Computed values

## a-In–Ga–Zn–O with cation ratio In:Ga:Zn = 10:1:1, O atom (bonded to 2 In and 1 Ga at 1.82 to 2.10 Å), defect-free, quenched sample 2
r2SCAN meta-GGA results
remark: such values missed their lab check; a learned potential made the glass
¹⁷O quadrupolar coupling constant C_Q: 5.12 MHz
ηQ: 0.12